a wurtzite-phase Ga0.67Sc0.33N(0001) layer between two aluminum (111) contacts held at the same potential (8 cation planes thick, ordered alloy with zigzag chains of the rarer cation, fcc Al strained to fit the film, single domain, at the interface that the polarization points toward) was studied in r2SCAN+rVV10 (remark: not checked against measurements; an electrode reconstructed; an interface reacted), where its areal number density of film Ga to electrode Al contacts equals 7.0 per nm², its minimum d(Ga–Al) across the interface (film Ga, electrode Al) equals 2.60 Å, its average length of interfacial contacts between Ga atoms of the film and Al atoms of the electrode equals 2.70 Å, its areal number density of film Sc to electrode Al contacts equals 10.6 per nm², its minimum d(Sc–Al) across the interface (film Sc, electrode Al) equals 3.05 Å and its average length of interfacial contacts between Sc atoms of the film and Al atoms of the electrode equals 3.16 Å.